Calculated properties

Sc3ZnC (space group Pm-3m) | r2SCAN | Sc-3d N(E$_F$) per eV per Sc atom: 0.73 | Zn-3d N(E$_F$) per eV per Zn atom: 0.016 | C-2p N(E$_F$) per eV per C atom: 0.061
K$_5$Ti$_2$S$_6$ (space group C2/c) | r2SCAN+rVV10 | site-projected magnetic moment of Ti: 0.36 Bohr magnetons
AgGaSiSe4 (space group I-4) | r2SCAN+rVV10 | Ag 4d orbital occupancy per atom: 9.8 | centroid of the occupied Ag 4d PDOS (E$_{VBM}$ = 0): -2.90 eV | Ga 4s orbital occupancy per atom: 1.0 | centroid of the occupied Ga 4s PDOS (E$_{VBM}$ = 0): -7.25 eV | Ga 4p orbital occupancy per atom: 1.7 | Si 3p orbital occupancy per atom: 2.3
YScGa$_4$ (space group F-43m) | r2SCAN | formation enthalpy: -0.58 eV atom⁻¹